Computed values

Formula & Space group & Case & Method & Remark & Result & experimental value \\
\hline
cubic BeAl6As4Se4 & F-43m & - & r2SCAN+rVV10 & - & V/N 22.5 A^3/atom & - \\
Ge3SiO8 & I-42m & - & HSE06 hybrid DFT & - & calculated band-gap energy 4.82 eV & - \\
TlTa6Se8 & P-6 & - & r2SCAN meta-GGA & - & net spin moment 0.00 Bohr magnetons per atom & - \\
triclinic HgAl2TeSe3 & P1 & - & r2SCAN+rVV10 & - & mass density 5.39 g/cm^3; energy relative to competing phases 43 meV atom⁻¹; cohesive energy per atom 3.41 eV atom⁻¹ & - \\
triclinic SrCeGd11Cu3O24 & P1 & - & HSE06 hybrid DFT & - & mass density 7.58 g/cm^3; energy relative to competing phases 61 meV atom⁻¹ & - \\
BeF2 & I4/mcm & - & r2SCAN+rVV10 & - & net spin moment 0.00 Bohr magnetons per atom & - \\
orthorhombic Sc5Ta2N8 & Cmcm & point defect He_{i} & r2SCAN meta-GGA & - & interstitial helium binding energy -2.36 eV; lattice volume expansion due to a single helium interstitial 8.2 Å^3; M_tot(host cell + one He atom) − M_tot(host cell) 0.00 μB & - \\
hexagonal Y3Cu5 & P-62m & - & r2SCAN meta-GGA & - & net spin moment 0.00 Bohr magnetons per atom & - \\
Ag15GaBP15N32 & I-4 & - & r2SCANh & - & net spin moment 0.00 Bohr magnetons per atom & - \\
hexagonal Y3O2 & P63/mmc & - & DFT (PBEsol) & - & specific surface energy of the easiest face in its most favourable termination 0.63 J/m^2; work function of the most stable termination of the lowest-energy surface 2.38 eV & - \\
hexagonal RbTi3N4 & P63/mmc & - & r2SCAN meta-GGA & - & net spin moment 0.00 Bohr magnetons per atom & - \\
cubic ScHf6N8 & Fm-3m & - & r2SCAN meta-GGA & - & V/N 12.0 A^3/atom & - \\
rhombohedral K4CdAs2 & R-3m & start: r²SCAN & GW (G₀W₀@r2SCAN) & - & calculated band-gap energy 1.75 eV & - \\
orthorhombic KNaIr4Zn2Si4 & Pmma & - & r2SCAN+rVV10 & - & shear modulus μ 41 GPa; Young modulus 99 GPa & - \\
NiRh3O8 & Fmmm & - & r2SCAN+U & the magnetic order is undecided & largest atomic magnetic moment 1.37 μB; μ_0M_s 0.28 T; Fermi-level spin polarization magnitude 46 %; energy gain of the FM state over the most stable alternative spin configuration 4 meV per magnetic atom & - \\
monoclinic AgCdZnTe3 & C2/m & - & r2SCAN+rVV10 & the magnetic order is undecided & largest atomic magnetic moment 0.07 μB; μ_0M_s 0.01 T; Fermi-level spin polarization magnitude 6 % & - \\
Ge2SiO6 & Ibam & - & r2SCAN+rVV10 & - & V/N 14.6 A^3/atom & - \\
ThCo3 & R-3m & - & r2SCAN meta-GGA & - & V/N 17.0 A^3/atom & - \\
triclinic Ti15S28 & P-1 & - & r2SCAN+rVV10 & - & shear modulus μ 38 GPa; Young modulus 92 GPa & - \\
rhombohedral Cr2B9P13 & R3m & - & HSE06 hybrid DFT & - & V/N 12.2 A^3/atom & - \\
triclinic Fe3PdB2 & P-1 & - & r2SCAN meta-GGA & - & formation energy from the elements -0.15 eV atom⁻¹ & - \\
rhombohedral RbLaO2 & R-3m & - & HSE06 hybrid DFT & - & calculated min. direct gap 4.86 eV; calculated energy gap including spin-orbit interaction 4.76 eV & - \\
rhombohedral CaLa8Pd6 & R-3 & - & r2SCAN meta-GGA & - & bulk modulus B_0 51 GPa & - \\
orthorhombic K2CuVSe4 & Fddd & - & r2SCAN meta-GGA & - & formation energy from the elements -1.05 eV atom⁻¹ & - \\
orthorhombic MgHPO3·H2O & Ama2 & - & r2SCAN+U+rVV10 & - & formation energy from the elements -1.91 eV atom⁻¹ & - \\
orthorhombic Mg3RuGa2 & Immm & - & r2SCAN meta-GGA & - & formation energy from the elements -0.21 eV atom⁻¹ & - \\
trigonal MgTi2N(0001) & P-3m1 & - & r2SCAN meta-GGA & - & r2SCAN-calculated energy of nondissociative adsorption of H2O -0.39 eV & - \\
hexagonal dinickel germanide (Ni2Ge) & P-62m & - & DFT (PBEsol) & - & formation energy from the elements -0.36 eV atom⁻¹ & Ni2Ge (Pnma): formation enthalpy = -110.1 kJ/mol \\
tetragonal Pd2VO6 & P42/mnm & - & r2SCAN meta-GGA & - & net spin moment 0.00 Bohr magnetons per atom & - \\
trigonal zinc tin phosphide (ZnSnP2) & P31m & point defect S_{P} & derived from HSE06, and from a hydrogen-like model (on r2SCAN+rVV10's band mass), and from the study of a defect (r2SCAN+rVV10, against HSE06's band edges) & - & ionised-donor formation energy ΔE_f at the CB minimum 0.33 eV & - \\
tetragonal PaTa(001) & P4/nmm & - & r2SCAN meta-GGA & - & electron work function 3.11 eV & - \\
hexagonal CsHf2TaS6 & P63/mcm & - & r2SCAN meta-GGA & - & largest atomic magnetic moment 0.42 μB; μ_0M_s 0.00 T; Fermi-level spin polarization magnitude 0.00 %; energy gain of the FM state over the most stable alternative spin configuration -9 meV per magnetic atom & - \\